Simulation summary

When Pb4SnSe5 (R-3m) is calculated with HSE, the calculated band-gap energy is 0.5 eV.

We ran GGA-PBEsol on Ni2AuIn (P4/mmm) and found that its V/N is 14 Å³ per atom.

We ran SevenNet-l3i5+D3(BJ) (machine-learned potential) on sodium hydrogen selenide (P4/nmm) (remark: without LO-TO splitting) and found that its top zone-centre optical mode is 2275 cm^-1.

When Ca2Al2Se3Te2 (P-3m1) is calculated with r²SCAN+D3(BJ), the V/N is 29 Å³ per atom.

When Ta2ReS4Se2 (P3m1) is calculated with LDA (VWN), the magnetic moment is 0.0 Bohr magnetons per atom.

We ran GGA-PBEsol on pyrochlore Lu2Pt2O7 (-2.4% biaxial strain in the (111) plane) and found that its conduction-band effective mass is 1.14 m₀.

We ran MS-PBEl on Sr6Pt2Au (P-31m) (-1.2% biaxial strain in the (0001) plane) and found that its V/N is 40 Å³ per atom.

We ran revTPSS on PbCa2CuSi2O8 (P-3m1) and found that its V/N is 12 Å³ per atom.

When ordered Ba0.75Sr0.25Mg (P4/mmm) (+1.5% uniaxial strain along [001]) is calculated with DFT-LDA, the N(E) within ~0.2 eV of E_F is 0.765 states/eV per atom and the axial stress under uniaxial loading (tensile positive) is 0.228 GPa.

We ran r²SCAN+SOC on SrAu2Al2 (P4/nmm) and found that its calculated band-gap energy is 0.0 eV.

When AlPO2Se2 (P1) is calculated with MACE-MPA-0 (machine-learned potential), the frequency of the lowest Γ-point optical mode (negative values denote imaginary frequencies) is 62.99 cm^-1.

When Fe2CoPd9 (P4/mmm) (+4.5% shear strain between [001] and [100]) is calculated with GGA-PBEsol, the average nearest-neighbour interatomic distance is 2.636 Å, the shortest Pd–neighbor distance in the first coordination shell is 2.631 Å and the maximum distance from Pd to its first-shell neighbors is 2.770 Å.

We ran GGA-PBEsol on Ge6Si5C5 (Cm) and found that its shortest Si–neighbor distance in the first coordination shell is 1.860 Å and its maximum distance from Si to its first-shell neighbors is 1.952 Å.

We ran DFT-LDA on BaCuPb2 (Cmcm) and found that its calculated band-gap energy is 0.0 eV.

We ran MACE-MPA-0 (machine-learned potential) on Sr2SiCN4 (C2/m) (-2.4% biaxial strain in the (001) plane) and found that its V/N is 19 Å³ per atom.

We ran r²SCAN on Pb6S2SeTe3 (Pmmm) (-0.75% biaxial strain in the (001) plane) and found that its strain-induced change in total energy is 1.042 meV per atom and its half-trace of the in-plane stress tensor (compression negative) is -0.715 GPa.